Within DD-r²SCANH, Bi substituting for Te in Cs2TeOF4 (Cmcm) (1 in 4) is found to have a theoretical highest occupied to lowest unoccupied eigenvalue gap of 6.613 eV, a net spin magnetic moment per cell of 1 μ_B and a largest on-site spin moment of 0.914 μ_B.

Sc7CoCl12 (R-3, No. 148) was studied in LDA, where its theoretical highest occupied to lowest unoccupied eigenvalue gap equals 0.155 eV.

Within HSE06, a neutral Al monovacancy (site 1 of 3) in Ga5Al3P8 (Pm, No. 6) (cell size N_atoms = 32) (remark: doubtful: the run may have ended in a false, metastable or unconverged electronic or spin state) is found to have a theoretical highest occupied to lowest unoccupied eigenvalue gap of 0.000 eV, a net spin magnetic moment per cell of 0.500 μ_B and a largest on-site spin moment of 0.229 μ_B.

Within r2SCAN, Ga7N2P4As (Cm, No. 8) is found to have a theoretical highest occupied to lowest unoccupied eigenvalue gap of 0.000 eV.

Within DD-RSH-CAM, N substituting for O (site 3 of 5) in Lu2TiSiO7 (Cm) (1 in 21) is found to have a theoretical highest occupied to lowest unoccupied eigenvalue gap of 4.132 eV, a net spin magnetic moment per cell of 1 μ_B and a largest on-site spin moment of 0.601 μ_B.

PdSe2 (Pbca, No. 61) was studied in r²SCAN-L, where its theoretical highest occupied to lowest unoccupied eigenvalue gap equals 0.000 eV.

Within r2SCAN, Cd3Hg5Se8 (Pm, No. 6) is found to have a theoretical highest occupied to lowest unoccupied eigenvalue gap of 0.000 eV.

Within HSE06, a neutral Sb monovacancy in Al4As3Sb (I2_12_12_1, No. 24) (cell size N_atoms = 32) is found to have a theoretical highest occupied to lowest unoccupied eigenvalue gap of 0.000 eV.

Ti substituting for In in CuAu-ordered CuInS2 (P-4m2) (1 in 8) was studied in B3LYP, where its theoretical highest occupied to lowest unoccupied eigenvalue gap equals 1.593 eV, its net spin magnetic moment per cell equals 1 μ_B and its largest on-site spin moment equals 0.812 μ_B.

F replacing O (site 1 of 4) in LaLuNb2O8 (P2, No. 3) (substitution level 1/16) was studied in HSE06 (remark: doubtful: the cells may differ in a second way, such as a distortion that only some of them made, so their differences needn't come from the stated change), where its theoretical highest occupied to lowest unoccupied eigenvalue gap equals 1.369 eV.

MgV2O5 (Cmcm, No. 63) was studied in rev-vdW-DF2+U+SOC, where its theoretical highest occupied to lowest unoccupied eigenvalue gap equals 2.266 eV.

A neutral Si self-interstitial in Hf2ZrPd4Si4 (C2/m, No. 12) (cell size N_atoms = 33) was studied in r2SCAN, where its theoretical highest occupied to lowest unoccupied eigenvalue gap equals 0.000 eV.

Al substituting for Sn in Sn2Si5Ge7 (I-4m2) (1 in 4) was studied in GFN1-xTB (tight binding), where its theoretical highest occupied to lowest unoccupied eigenvalue gap equals 0.000 eV.

Fe replacing Nb in NbTe4 (C2/c, No. 15) (substitution level 1/6) was studied in HSE06 (remark: doubtful: the moment doesn't fit the electron count, so bands are partly filled on this k-mesh), where its theoretical highest occupied to lowest unoccupied eigenvalue gap equals 0.000 eV, its net spin magnetic moment per cell equals 4.5 μ_B and its largest on-site spin moment equals 3.428 μ_B.

Cl replacing Se (next to 1 Sn and 2 W) in a sheet of W2SnS4Se2 (25% Cl-doped) was studied in LDA, where its theoretical highest occupied to lowest unoccupied eigenvalue gap equals 0.000 eV.

Within HSE06, a neutral Ba self-interstitial in Na2Ba2UO2S4 (P-1, No. 2) (cell size N_atoms = 44) is found to have a theoretical highest occupied to lowest unoccupied eigenvalue gap of 1.565 eV, a net spin magnetic moment per cell of 2 μ_B and a largest on-site spin moment of 1.099 μ_B.

Within PBEsol, Si replacing N (site 2 of 3) in Al4N3P (Pm, No. 6) (substitution level 1/12) is found to have a theoretical highest occupied to lowest unoccupied eigenvalue gap of 0.065 eV.

Br replacing N in InN (F-43m, No. 216) (substitution level 1/16) was studied in PBEsol, where its theoretical highest occupied to lowest unoccupied eigenvalue gap equals 0.000 eV.

Within DD-r²SCANH, Si replacing P (4-fold site) in RbZn4P3 (R-3m, No. 166) (substitution level 1/12) is found to have a theoretical highest occupied to lowest unoccupied eigenvalue gap of 0.000 eV.

Os replacing U in cubic double perovskite Ba2UZnO6 (substitution level 1/4) was studied in TPSSh, where its theoretical highest occupied to lowest unoccupied eigenvalue gap equals 0.000 eV, its net spin magnetic moment per cell equals 2 μ_B and its largest on-site spin moment equals 1.345 μ_B.

Se replacing Sb (site 1 of 4) in In4Ga4As3Sb5 (Cm, No. 8) (10% Se-doped) was studied in LDA, where its theoretical highest occupied to lowest unoccupied eigenvalue gap equals 0.000 eV.

Within PBEsol, GaAl5P3Sb3 (Pmm2, No. 25) is found to have a theoretical highest occupied to lowest unoccupied eigenvalue gap of 0.072 eV.

Bi replacing Mo (site 2 of 3) in Mo3S5Se (P3m1, No. 156) (substitution level 1/12) was studied in rVV10, where its theoretical highest occupied to lowest unoccupied eigenvalue gap equals 0.000 eV.

Si replacing As (site 2 of 2) in In4P2AsSb (Amm2, No. 38) (substitution level 1/4) was studied in LDA, where its theoretical highest occupied to lowest unoccupied eigenvalue gap equals 0.000 eV.

Within CAM-B3LYP, vanadium replacing W in K3HWOS4 (Pmn2_1, No. 31) (substitution level 1/4) is found to have a theoretical highest occupied to lowest unoccupied eigenvalue gap of 3.816 eV, a net spin magnetic moment per cell of 1 μ_B and a largest on-site spin moment of 0.315 μ_B.

Within SCAN+rVV10, Ge replacing Al (site 4 of 6) in Al3As2Sb (P1, No. 1) (substitution level 1/12) is found to have a theoretical highest occupied to lowest unoccupied eigenvalue gap of 0.000 eV.

Within WC, NaH3Co2Mo2O10 (C2/m) is found to have a theoretical highest occupied to lowest unoccupied eigenvalue gap of 0.216 eV.

Within MS-B86bl, Mg replacing Sn (site 6 of 6) in Si7GeSn6 (Imm2, No. 44) (substitution level 1/12) is found to have a theoretical highest occupied to lowest unoccupied eigenvalue gap of 0.000 eV.

Within HISS, P replacing O (next to 1 Ge) in Bi2Ge3O9 (P6_3/m, No. 176) (substitution level 1/18) is found to have a theoretical highest occupied to lowest unoccupied eigenvalue gap of 2.292 eV, a net spin magnetic moment per cell of 1 μ_B and a largest on-site spin moment of 0.445 μ_B.

Mo replacing As in NaNiAsO4 (R-3, No. 148) (substitution level 1/6) was studied in HISS, where its theoretical highest occupied to lowest unoccupied eigenvalue gap equals 2.962 eV, its net spin magnetic moment per cell equals 11 μ_B and its largest on-site spin moment equals 1.775 μ_B.

Ti4PdS8 (I-4m2, No. 119) was studied in AM05, where its theoretical highest occupied to lowest unoccupied eigenvalue gap equals 0.000 eV.

Sn replacing Ti in antiperovskite Ti3InN (8.33% Sn-doped) was studied in r2SCAN, where its theoretical highest occupied to lowest unoccupied eigenvalue gap equals 0.000 eV.